PBE predicts that orthorhombic PdNi6AgIn4 (space group Pmm2, #25) has a density of states within about 0.4 eV of the Fermi energy of 0.745 states/eV per atom.
LDA predicts that trigonal MoC (space group P3m1, #156) has a density of states within about 0.4 eV of the Fermi energy of 0.442 states/eV per atom.
LDA gives tetragonal Tl2Ba2CuO6 (remark: doubtful) a density of states within about 0.4 eV of the Fermi energy of 0.152 states/eV per atom.
r2SCAN+D3(BJ) predicts that orthorhombic Ti3ReS8 (space group Pmm2, #25) has a density of states within about 0.4 eV of the Fermi energy of 0.280 states/eV per atom.
LDA predicts that monoclinic NbW3S7Se (space group Pm, #6) (biaxially strained by -2% in the (001) plane) (remark: doubtful: the average over energy may be far from the value at the Fermi level itself, and can even change the other way) has a density of states within about 0.4 eV of the Fermi energy of 0.244 states/eV per atom.
revTPSS gives orthorhombic Ag7In5 (space group Imm2, #44) (+0.8% [100] uniaxial strain) a density of states within about 0.4 eV of the Fermi energy of 0.255 states/eV per atom.
PBEsol gives GeBiSbTe4 (space group C2/m) (remark: doubtful: the average over energy may be far from the value at the Fermi level itself, and can even change the other way) a density of states within about 0.4 eV of the Fermi energy of 0.434 states/eV per atom.
r²SCAN gives BaFe2P2I2 (space group Immm) (spins ferromagnetic) a density of states within about 0.4 eV of the Fermi energy of 0.411 states/eV per atom, a spin polarization near EF of -10.98 % and a largest single-site spin moment (m_max) of 1.579 Bohr magnetons.
PBEsol gives trigonal TaSiC2 (space group P3m1, #156) (P3m1-ordered, unlike-pair fraction 25%) a density of states within about 0.4 eV of the Fermi energy of 0.262 states/eV per atom.
r2SCAN+rVV10 gives orthorhombic WSnS4 (space group Pmma, #51) (-0.5% [010] uniaxial strain) (remark: doubtful: it relaxed to a cell whose proportions differ from the given one's by over 8%) a density of states within about 0.4 eV of the Fermi energy of 0.290 states/eV per atom, an E(ε) − E(0) of 0.307 meV/atom and a σ (uniaxial, tension positive) of -0.730 GPa.
r²SCAN predicts that monoclinic ordered SnS0.75Se0.5Te0.75 (space group Pm, #6) has a density of states within about 0.4 eV of the Fermi energy of 0.226 states/eV per atom.
LDA (VWN) gives Pt8Bi2Te (space group P4/mmm) a density of states within about 0.4 eV of the Fermi energy of 0.434 states/eV per atom.